SiO₂ film on the Si(001) substrate, Si atom (bonded to 3 Si at 2.34 to 2.40 Å and 1 As at 2.39 Å; bonded to the added As; 1.9 Å into the Si from the interface) at a Si dangling bond (backed by three Si, a model of the Pb1 centre) with As in place of the Si (charge 0; 0.5 Å into the Si from the interface) in a stack | r2SCAN ΔSCF on HSE06 geometries (remark: atoms' shifts narrowly missed their lab check; one small model of the interface; the frozen core made Si's shifts 12% too large in test molecules) | Si 2p binding energy shift with respect to the average in the interior of defect-free silicon 0.20 eV